Computed values

## 4H-SiC [P63mc], Cl on C's site next to Ti on Si's site, 4H polytype, charge +2, spin 1/2, on the quasi-cubic site of C and the quasi-cubic site of Si, about Cs symmetry, nucleus: C with 3 Si at 1.83 to 1.88 Å and 1 Ti at 1.96 Å, 1.96 Å from the atom with the most spin
DD-PBE0 on HSE06 geometries results
isotropic ¹³C hyperfine coupling constant: -8.38 MHz
dipolar part of the ¹³C hyperfine interaction, (A∥ − A_iso)/2: 0.74 MHz
net spin within the atom's Voronoi cell: -0.010 electrons